HSE gives tetragonal ordered Fe<sub>3</sub>Al<sub>0.5</sub>Ga<sub>0.5</sub>Si<sub>2</sub> (I4/mmm) (remark: without LO-TO splitting) a highest-frequency Γ mode without LO–TO splitting of 480 cm-1.

HSE predicts that K4Na2AsSb (P-6m2) (remark: without LO-TO splitting) has a highest-frequency Γ mode without LO–TO splitting of 169 cm-1.

r²SCAN predicts that tetragonal WCu<sub>4</sub>Al<sub>3</sub> (I4/mmm) (remark: without LO-TO splitting) has a highest-frequency Γ mode without LO–TO splitting of 376 cm-1.

GGA-PBEsol gives Ag2Sb (Fm-3m) (remark: without LO-TO splitting) a highest-frequency Γ mode without LO–TO splitting of 143 cm-1.

r²SCAN predicts that MgGa2SiN4 (I-42m) (+1.5% biaxial strain in the (001) plane) (remark: without LO-TO splitting) has a highest-frequency Γ mode without LO–TO splitting of 800 cm-1.

r²SCAN predicts that orthorhombic ordered Zr<sub>0.5</sub>Ti<sub>0.25</sub>Hf<sub>0.25</sub>O<sub>2</sub> (C222) (remark: without LO-TO splitting) has a highest-frequency Γ mode without LO–TO splitting of 820 cm-1.

r²SCAN gives monoclinic Fe<sub>9</sub>Ge (C2/m) (at p = 20 GPa) (remark: without LO-TO splitting) a highest-frequency Γ mode without LO–TO splitting of 368 cm-1.

r2SCAN+D3(BJ) gives TiWS2Se2 (P-3m1) (at 6 GPa) (remark: without LO-TO splitting) a highest-frequency Γ mode without LO–TO splitting of 395 cm-1.